orthorhombic LuNiAl2 (Cmcm, no. 63), (001) surface plane, 6.8 Å film by BLYP → density of states within about 0.2 eV of the Fermi level 0.767 states/eV per atom
Pt2Cu (P63/mmc) by DFT (PBEsol) → density of states within about 0.2 eV of the Fermi level 0.930 states/eV per atom
HfPd2Sn, (110)-oriented slab, about 9 Å thick by r2SCAN meta-GGA → density of states within about 0.2 eV of the Fermi level 0.545 states/eV per atom
hexagonal Zr4InC2S (P-6m2, no. 187), (11-20) surface plane, 6.7 Å film by r2SCAN meta-GGA → density of states within about 0.2 eV of the Fermi level 0.546 states/eV per atom
Y3NiIn5, (10-10)-oriented slab, about 13 Å thick (on the ordered crystal's own axes), with Tl for the outermost In by HISS → density of states within about 0.2 eV of the Fermi level 0.359 states/eV per atom
monoclinic Mo2ReSSe5 (Cm, no. 8) by BEEF-vdW → density of states within about 0.2 eV of the Fermi level 0.543 states/eV per atom
orthorhombic AuSn (Pnma, no. 62), (100) surface plane, 17.3 Å film by HSE06 hybrid DFT → density of states within about 0.2 eV of the Fermi level 0.385 states/eV per atom
trigonal NiCuSb2 (P-3m1, no. 164), (11-20) surface plane, 14.2 Å film by DFT (PBEsol) → density of states within about 0.2 eV of the Fermi level 0.438 states/eV per atom
VWAsP (Pmn21), (010) surface, 11.4 Å film by r2SCAN+D3(BJ)-ATM → density of states within about 0.2 eV of the Fermi level 0.513 states/eV per atom
orthorhombic Ti5VRh6 (Immm, no. 71), (010) surface plane, 10.3 Å film by DFT (PBEsol) → density of states within about 0.2 eV of the Fermi level 0.816 states/eV per atom, spin polarisation near the Fermi level -10.86 %, largest spin moment on one atom 1.187 μB
Nb4GeC2Sb (P-6m2), (11-20) surface, 4.9 Å film by vdW-DF2 → density of states within about 0.2 eV of the Fermi level 0.560 states/eV per atom
FeGa2Al6, (10-10)-oriented slab, about 12 Å thick (on the ordered crystal's own axes), with In for the outermost Al by r2SCAN meta-GGA → density of states within about 0.2 eV of the Fermi level 0.347 states/eV per atom, spin polarisation near the Fermi level -11.94 %, largest spin moment on one atom 1.122 μB
orthorhombic HfNb2TiO8 (Imm2, no. 44), (100) surface plane, 10.1 Å film by DFT (PBEsol) → density of states within about 0.2 eV of the Fermi level 0.464 states/eV per atom
LaInO (P4/nmm), (100) surface, 4.0 Å film by r2SCAN meta-GGA (remark: doubtful) → density of states within about 0.2 eV of the Fermi level 0.517 states/eV per atom
tetragonal PtCu2 (I41/amd, no. 141), (001) surface plane, 22.3 Å film by vdW-DF3-opt2 → density of states within about 0.2 eV of the Fermi level 0.492 states/eV per atom
hexagonal CsCoF3 (P63/mmc, no. 194), (11-20) surface plane, 12.5 Å film by DFT (PBEsol) → density of states within about 0.2 eV of the Fermi level 1.057 states/eV per atom, spin polarisation near the Fermi level -100 %, largest spin moment on one atom 2.612 μB
cubic MgNbCo2 (Fm-3m, no. 225), (110) surface plane, 4.2 Å film by HSE06 hybrid DFT → density of states within about 0.2 eV of the Fermi level 0.425 states/eV per atom, spin polarisation near the Fermi level -31.19 %, largest spin moment on one atom 1.594 μB
tetragonal Y2Au2Bi (P4/mbm, no. 127), (100) surface plane, 11.8 Å film by EV93 (remark: doubtful) → density of states within about 0.2 eV of the Fermi level 0.678 states/eV per atom
monoclinic In2Te (C2/m, no. 12), (001) surface plane, 12.4 Å film by DFT-LDA → density of states within about 0.2 eV of the Fermi level 0.257 states/eV per atom
cubic NbW (Fd-3m, no. 227), (111) surface plane, 11.1 Å film by PBEsol+SOC → density of states within about 0.2 eV of the Fermi level 0.899 states/eV per atom
Ti5Si (R32) by BEEF-vdW → density of states within about 0.2 eV of the Fermi level 0.961 states/eV per atom
rhombohedral YNi2CuGa4 (R-3m, no. 166) by HSE06 hybrid DFT → density of states within about 0.2 eV of the Fermi level 0.346 states/eV per atom
Ti3AgTe6 (R-3) by HSE06 hybrid DFT → density of states within about 0.2 eV of the Fermi level 0.408 states/eV per atom
YPdBi2 (P4/nmm) by HSE06 hybrid DFT → density of states within about 0.2 eV of the Fermi level 0.400 states/eV per atom
tetragonal FePt3 (I4/mmm, no. 139), (100) surface plane, 3.9 Å film by DFT-LDA → density of states within about 0.2 eV of the Fermi level 1.257 states/eV per atom, spin polarisation near the Fermi level -39.57 %, largest spin moment on one atom 3.304 μB
Fe3CoNi3 (R3m), (11-20) surface, 4.9 Å film by DFT (PBEsol) → density of states within about 0.2 eV of the Fermi level 1.191 states/eV per atom, spin polarisation near the Fermi level -63.31 %, largest spin moment on one atom 2.936 μB
tetragonal Sc3RuPt2 (P4/mmm, no. 123), (110) surface plane, 7.0 Å film by DFT (PBEsol) → density of states within about 0.2 eV of the Fermi level 0.728 states/eV per atom
tetragonal Co2PdSi2 (P4/mbm, no. 127) by PBEsol+SOC → density of states within about 0.2 eV of the Fermi level 0.551 states/eV per atom
tetragonal Mg4LaIr2 (P42/mnm, no. 136), (100) surface plane, 8.4 Å film by BEEF-vdW → density of states within about 0.2 eV of the Fermi level 0.382 states/eV per atom
hexagonal BaPdAs (P-6m2, no. 187), (11-20) surface plane, 4.3 Å film by HISS (remark: doubtful) → density of states within about 0.2 eV of the Fermi level 0.648 states/eV per atom
tetragonal VNi2Al (P4/mmm, no. 123), (110) surface plane, 5.6 Å film by DFT-LDA → density of states within about 0.2 eV of the Fermi level 0.922 states/eV per atom
TiPd7 (I4/mmm), (100) surface, 3.9 Å film by HSE06 hybrid DFT → density of states within about 0.2 eV of the Fermi level 0.360 states/eV per atom